DFT results

compound & case & theory & remark & result \\
\hline
substrate-free HfO2 film 5 cation layers thick, cut parallel to the (100) plane of the non-polar Pbcn crystal & indexed on a 4.9 × 5.7 × 5.2 Å cell, bare & LDA on r2SCAN+rVV10 geometries & not checked against measurements; it may have no barrier to the lower form; only metastable & surface energy σ (mean of both faces) 2.13 J/m²; relative energy ΔE referenced to monoclinic P21/c bulk 973.1 meV per cation; magnitude of the vacuum-level offset between the two faces 0.00 eV \\
H at an interstitial site in amorphous In-Ti oxide (In:Ti = 5:1 at. ratio) & charge -1, as a hydroxyl whose O is bonded to In at 2.26 Å, In at 2.34 Å, In at 2.37 Å, with the next O 2.26 Å from H & DFT-r2SCAN & a learned potential made the glass; this method's wavenumbers just missed their lab check & O-H stretching mode frequency (harmonic) 3694 cm-1; bond length d(O-H) 0.968 Å; QTAIM charge of H 0.52 e \\
InP (F-43m) with Hg on 1.56% of the In sites (3.1×10²⁰ cm⁻³) & periodic array of neutral dopants, at the undoped r2SCAN+rVV10 lattice, no spin-orbit coupling & LAK on r2SCAN geometries & not checked against measurements & doping-induced shift of the lowest VBM-derived level -0.290 eV; spectral weight in the lowest-energy level arising from valence band edge splitting 13 %; doping-induced shift of the second-lowest VBM-derived level 0.092 eV; VBM spectral weight (second split component from the bottom) 86 % \\
beta-trisilicon tetranitride & C substituting for N, 2c (on the threefold axis) N site, charge +1, C relaxed off the site, no free-carrier scattering, 1e20 defects/cm³, averaged over directions & PBEsol (partly with r2SCAN force constants) + T-matrix and Boltzmann transport & the same calculation in r2SCAN missed its lab check on dopants that give free carriers; this method makes the pure crystal's conductivity far too high & LTC at 300 K with the defect modelled solely by its mass difference ΔM 162 W/m·K \\
H-covered InN(000-1) & reaction H* → H(g) (desorption of a radical) at a surface N atom, H on three top atoms in four, 1.30 nm² cell & r2SCAN+rVV10 & not checked against measurements & desorption energy, ΔE_des 4.70 eV \\
bare (110)-oriented Mo & band of the umbrella of CH3 bonded to In (one mode per cell) at the reacting site after the step InMe3 → InMe2* + Me*, 1.1 nm² cell & r2SCAN+rVV10 & not checked against measurements; the product may have lower forms & integrated IR absorption intensity per cell, polarised along the surface normal 0.0 km/mol \\
amorphous mixed oxide of indium, gallium and zinc in the atomic proportions 4:1:1 & O atom (bonded to 3 In and 1 Ga; 3.29 Å from the defect) at an O vacancy holding one H (charge +1; as H on metal; the missing O was bonded to 2 In, 1 Ga and 1 Zn; nearest metals Ga at 1.9 Å, In at 2.3 Å, Zn at 2.5 Å, In at 2.7 Å and In at 3.9 Å) & DFT-r2SCAN & not checked against measurements; a learned potential made the glass; without the cell's charged background, about 0.2 eV higher per unit of positive charge; with the core hole its sign may differ & initial-state ΔBE(O 1s) vs. the O mean in the defect-free film 0.64 eV; initial-state chemical shift of the O 1s XPS binding energy from the same atom's defect-free value 0.09 eV \\
rutile germanium(IV) oxide & Nb substituting for Ge, net spin 0 μB at charge +1 and 1 μB at charge 0 & DFT-r2SCAN & such energies were too low in their lab check & vertical photoionization energy for electron emission from charge state 0 1.14 eV; vertical PL energy, valence band hole captured by the defect at q = 0 1.36 eV \\